{"formula": "Li2RaGeSe4", "sg": "I-42m, no. 121", "case": "(001)-plane biaxial strain: -0.8%", "xc": "HSE", "cell parameter a [Å]": 6.981, "c-axis lattice parameter [Å]": 8.740, "mass density [g/cm³]": 4.900, "⟨d_NN⟩ [Å]": 2.554, "shortest Ra–neighbor distance in the first coordination shell [Å]": 3.344, "maximum first-shell Ra–neighbour separation r_max [Å]": 3.526}